r²SCAN+rVV10 gives (Mg, La) co-substituted perovskite SrZrO3 (1 Mg on Zr sites and 2 La on Sr sites per 8 formula units) (most stable of the configurations tested, unstressed, P1 space group) (remark: not checked against measurements) a mean distance between magnesium and its coordinating neighbours of 2.104 Å, a min. Mg bond length of 2.084 Å, an ECoN(Mg) of 6, a largest Mg displacement magnitude u_max from ideal positions of 0.02 Å and a largest O displacement magnitude u_max from ideal positions of 0.58 Å.